When H₄S₆As₄ (space group P1̄) is calculated with r2SCAN+rVV10, the formation enthalpy is -0.15 eV atom⁻¹.

We ran r2SCAN+U+rVV10 on CoSeO₃·H₂O (space group P2₁/c) and found that its V/N is 10.8 A^3/atom.

We ran DFT (r2SCAN) on Mg₆Sc₄La₆Ca₃BaGe₁₀H₆ (space group P4mm) (remark: the magnetic order is undecided) and found that its maximum local moment m_max is 0.24 μB, its saturation magnetisation μ_0M_s is 0.05 T, its magnitude of the spin polarization at the Fermi level is 41 % and its magnetic energy difference ΔE = E_other − EFM (lowest-energy other order) is 0.0 meV per magnetic atom.

We ran hybrid DFT (HSE06) on strontium bismuth selenide (Sr₃Bi₂Se₆) (space group R3̄m) and found that its computed E_gap is 1.24 eV.

When cadmium beryllium telluride (CdBe₃Te₄) (space group P4̄3m) is calculated with r2SCAN+rVV10, the bulk modulus B is 55 GPa.

We ran DFT (r2SCAN) on intermetallic IrAu₇Zn₈Sn₈ (space group P4̄2m) and found that its volumetric mass density is 10.16 g/cm^3, its formation energy ΔEcp relative to the most competing phases is 8 meV per atom, its E_coh per atom is 3.04 eV atom⁻¹ and its Fermi-level density of states is 0.32 per eV per atom.

When the (101̄1) facet of intermetallic NbNi₆Al (space group P6₃/mmc) (nonmagnetic calculation) is calculated with DFT (r2SCAN), the surface energy γ is 2.45 J/m^2.

When Cs6Tl2YTe4F23 (space group P-1) is calculated with r2SCAN+rVV10, the formation enthalpy is -2.64 eV atom⁻¹.

When the (133) facet of cerium copper oxide (Ce₄CuO₉) (space group Fmmm) is calculated with DFT (r2SCAN), the adsorption energy for H₂O bound to a cationic metal or metalloid centre is -1.08 eV, the adsorption energy for NH₃ bound to a cationic metal or metalloid centre is -1.31 eV and the adsorption energy difference (H₂O minus NH₃) at a metal or metalloid cation site is 0.23 eV.

We ran DFT (r2SCAN) on HgS (space group Pm-3n) and found that its volumetric mass density is 5.98 g/cm^3, its formation energy ΔEcp relative to the most competing phases is 122 meV per atom and its E_coh per atom is 1.81 eV atom⁻¹. In the lab, HgS (F-43m) shows a cohesive energy of 95 kcal/mol, or 2.06 eV per atom (four-coordinate structure). In the lab, HgS (phase not stated) shows a density of 7.73 g/cm³.

We ran DFT (r2SCAN) on the (210) facet of Cs₂HgRuC₆N₆ (space group Fm3̄m) (remark: perhaps lowered by a distortion) and found that its surface energy γ is 0.42 J/m^2.

We ran DFT (r2SCAN) on titanium iron silicide (TiFeSi₂) (space group Pbam) and found that its maximum local moment m_max is 1.67 μB, its saturation magnetisation μ_0M_s is 0.00 T, its magnitude of the spin polarization at the Fermi level is 0.00 % and its magnetic energy difference ΔE = E_other − EFM (lowest-energy other order) is -21 meV per magnetic atom.

When hafnium titanium molybdenum carbide (HfTi₂Mo₃C₆) (space group P6₃22) is calculated with DFT (r2SCAN), the bulk modulus B is 311 GPa.

We ran r2SCAN+rVV10 on Cu₂AgSbS₄ (space group I4̄2m) and found that its net spin moment is 0.00 μB/atom.

We ran LAK on Al₃Be₁₂Mg₁₂Si₂₂P₄₇ (space group P1) (nonmagnetic calculation) and found that its V/N is 19.1 A^3/atom.

We ran DFT (r2SCAN) on zirconium nitride (Zr₂N) (space group P4₂/mnm) and found that its V/N is 16.1 A^3/atom.

When barium strontium fluoride (Ba₃SrF₈) (space group I4/mmm) is calculated with hybrid DFT (HSE06), the computed E_gap is 8.67 eV.

When LaGaTe2 (space group P21/m) is calculated with r2SCANh, the formation enthalpy is -1.30 eV atom⁻¹.

We ran DFT (r2SCAN) on the (112) facet of Co₆GeSi (space group P4/mmm) and found that its r2SCAN energy change on adsorption of H₂O without dissociation is -0.42 eV.

When intermetallic NbRu₂ (space group Immm) is calculated with DFT (r2SCAN), the formation enthalpy is 0.00 eV atom⁻¹.

We ran DFT (r2SCAN) on scandium indium oxide (ScInO₃) (space group R3c) and found that its V/N is 12.2 A^3/atom.

When HoOF (space group Pnma) is calculated with DFT (r2SCAN), the bulk modulus B is 150 GPa.

We ran r2SCAN+rVV10 on Mg₂₇Te₁₆Se₇S₄ (space group R3m) and found that its V/N is 29.6 A^3/atom.

When K2NiF4-type Ca₂SiO₄ (space group I4/mmm) is calculated with DFT (r2SCAN), the volumetric mass density is 3.86 g/cm^3, the formation energy ΔEcp relative to the most competing phases is 153 meV per atom and the E_coh per atom is 6.06 eV atom⁻¹. Experimentally, Ca2SiO4 (II, orthorhombic) has a density of 3.28 g/cm³ (298 K).